Formula  Symmetry  Theory  Magnetic moment per atom [μB per atom]
Sr2NiIr2  #71  DFT (r2SCAN)  0.00
LuO(NO3)  I-4  r2SCANh  0.00
Li5CuO3  #156  r2SCAN+U  0.00
C14 Laves phase KAu2  P63/mmc  DFT (r2SCAN)  0.00